Within LDA, intermetallic VCr in Pm-3m, no. 221 is found to have a bulk modulus B of 255 GPa.
TiZrTa2Si2 in I4mm was studied in PET-OMAD-S (machine-learned potential), where its bulk modulus B equals 154 GPa.
Within SG4, calcium yttrium copper germanide (CaYCu2Ge2) in P-3m1, no. 164 is found to have a bulk modulus B of 75 GPa.
PdNiAuSn in I-4m2 was studied in PBEsol, where its bulk modulus B equals 169 GPa.
ZrRh2Li in P4/mmm was studied in PBEsol, where its bulk modulus B equals 155 GPa.
Ni5GeAl in P4/mmm was studied in PBEsol, where its bulk modulus B equals 167 GPa.
Ti6Sc2O in P-3m1 was studied in MACE-MPA-0 (machine-learned potential), where its bulk modulus B equals 107 GPa.
Within SG4, CdIn2GeAs4 in I-42m, no. 121 is found to have a bulk modulus B of 59 GPa.
Al4As3Sb in P-4m2, no. 115 was studied in PBEsol, where its bulk modulus B equals 67 GPa.
intermetallic Hf3VPt4 in I4mm, no. 107 was studied in PET-OMAD-S (machine-learned potential), where its bulk modulus B equals 167 GPa.
Within PET-OMat-S (machine-learned potential), Ti4FeS4 in I4/m is found to have a bulk modulus B of 109 GPa.
Within MACE-MPA-0 (machine-learned potential), Ge7S5SeTe in R3m is found to have a bulk modulus B of 36 GPa.